Simulation summary

r2SCAN, of the electrons alone, at long wavelengths run on RbLiSnO2 [C2/m] finished: real part of the refractive index = 1.908, n_max − n_min = 0.270
r2SCAN, of the electrons alone, at long wavelengths run on La2MgSi3O10 [No. 2] finished: real part of the refractive index = 1.852, n_max − n_min = 0.080